{"formula": "Pd4 Te1(001) surface", "sg": "#114", "case": "d_slab = 11.5 Å", "xc": "HSE06", "work function [eV]": 4.84}
{"formula": "Hf2 S2 Se4 Ti1", "case": "S-site As in a sheet, site fraction 1/6", "xc": "HSE06", "remark": "doubtful", "work function [eV]": 6.18}
{"formula": "Ga3 Sr2 Zn6", "case": "slab cut parallel to the (10-10) plane, thickness: approx. 13 Å, indexing: ordered cell, substitution: Tl for outermost Ga", "xc": "SOGGA", "work function [eV]": 3.32}
{"formula": "Sr2AgBi", "sg": "Fm-3m", "case": "(110) surface, 8.4 Å film", "xc": "r²SCAN", "remark": "doubtful", "work function [eV]": 2.95}
{"formula": "Rh1 Ru4 Sc5(110) surface", "sg": "#123", "case": "d_slab = 4.5 Å", "xc": "GGA-PBEsol", "work function [eV]": 3.66}
{"formula": "Ga2 La1 Ni2 Sc1(10-10) surface", "sg": "#164", "case": "d_slab = 11.0 Å", "xc": "SOGGA", "work function [eV]": 4.28}
{"formula": "Si1 W1(110) surface", "sg": "#129", "case": "d_slab = 11.2 Å", "xc": "HISS", "work function [eV]": 4.60}
{"formula": "La2 Ni3 Si2(110) surface", "sg": "#12", "case": "d_slab = 10.4 Å", "xc": "LDA", "work function [eV]": 3.15}
{"formula": "Cu2 Ni1 Rh1(11-20) surface", "sg": "#166", "case": "d_slab = 5.1 Å", "xc": "HSE06", "work function [eV]": 4.17}
{"formula": "PdNiZnIn", "sg": "F-43m", "case": "(110) surface, 6.5 Å film", "xc": "HSE06", "work function [eV]": 4.57}
{"formula": "monoclinic NiCo2Se4(001) surface", "case": "d_slab = 15.8 Å", "xc": "TM", "work function [eV]": 5.14}
{"formula": "Mo2IrNiGe2", "sg": "P-4m2", "case": "(001) surface, 12.6 Å film", "xc": "HSEsol", "work function [eV]": 4.22}
{"formula": "HgSb2", "sg": "I41/amd", "case": "(110) surface, 10.3 Å film", "xc": "r²SCAN", "work function [eV]": 4.52}
{"formula": "Ca1 Fe1 Ge2 Mn1(100) surface", "sg": "#119", "case": "d_slab = 7.7 Å", "xc": "HSE12s", "remark": "doubtful", "work function [eV]": 3.84}
{"formula": "SrMgZn2Si2", "sg": "P-3m1", "case": "(11-20) surface, 6.3 Å film", "xc": "HSE06", "work function [eV]": 4.04}
{"formula": "Au2 Ca1 In1(10-10) surface", "sg": "#194", "case": "d_slab = 4.1 Å", "xc": "HSE06", "remark": "doubtful", "work function [eV]": 3.57}
{"formula": "Cu1 Pd6 Zn2(100) surface", "sg": "#69", "case": "d_slab = 8.0 Å", "xc": "HSE06", "work function [eV]": 4.87}
{"formula": "Zr4NiP", "sg": "P4/mcc", "case": "(101) surface, 8.1 Å film", "xc": "LDA", "work function [eV]": 3.15}
{"formula": "Au1 In1 Sr1(100) surface", "sg": "#62", "case": "d_slab = 3.8 Å", "xc": "r²SCAN+SOC", "work function [eV]": 3.39}
{"formula": "neptunium nitride(001) surface", "sg": "#225", "case": "d_slab = 4.8 Å", "xc": "GGA-PBEsol", "work function [eV]": 3.04}
{"formula": "Mo1 Ta3(100) surface", "sg": "#51", "case": "d_slab = 4.6 Å", "xc": "GGA-PBEsol", "work function [eV]": 4.63}
{"formula": "N2 Ta1 Y1(11-20) surface", "sg": "#194", "case": "d_slab = 4.7 Å", "xc": "HSE06", "work function [eV]": 3.32}
{"formula": "Pd3 Pt5(110) surface", "sg": "#123", "case": "d_slab = 7.8 Å", "xc": "r²SCAN+rVV10", "work function [eV]": 5.50}
{"formula": "Ag2 Au3 Sn3(11-20) surface", "sg": "#193", "case": "d_slab = 8.2 Å", "xc": "r²SCAN", "remark": "doubtful: the cells may differ in a second way, such as a distortion that only some of them made, so their differences needn't come from the stated change", "work function [eV]": 4.56}
{"formula": "Ba4 O1 Zn1(100) surface", "sg": "#63", "case": "d_slab = 10.2 Å", "xc": "N12", "work function [eV]": 2.00}
{"formula": "orthorhombic Pt3Si(100) surface", "case": "d_slab = 5.5 Å", "xc": "HSE06", "work function [eV]": 4.96}
{"formula": "P2 Y1 Zr1(10-10) surface", "sg": "#166", "case": "d_slab = 7.7 Å", "xc": "HSE06", "work function [eV]": 3.83}
{"formula": "TaW6", "sg": "R-3", "case": "(10-10) surface, 6.8 Å film", "xc": "r²SCAN", "work function [eV]": 4.56}
{"formula": "Ti6WIr5", "sg": "Cmmm", "case": "(010) surface, 12.9 Å film", "xc": "GGA-PBEsol", "work function [eV]": 4.60}
{"formula": "BaCa", "sg": "P4/nmm", "case": "(110) surface, 9.9 Å film", "xc": "r²SCAN+SOC", "work function [eV]": 2.46}
{"formula": "Hf5C4N", "sg": "I4/m", "case": "(110) surface, 10.3 Å film", "xc": "r²SCAN", "remark": "doubtful", "work function [eV]": 3.37}
{"formula": "Ir3Co", "case": "(100) film, about 8 Å thick", "xc": "r²SCAN", "remark": "doubtful", "work function [eV]": 5.22}